{"compound": "Os2BaO6", "space_group": "Cmmm", "method": "r²SCAN", "mass density [g/cc]": 8.15, "energy above the convex hull of competing phases [meV/atom]": 89, "cohesive energy [eV atom⁻¹]": 5.54}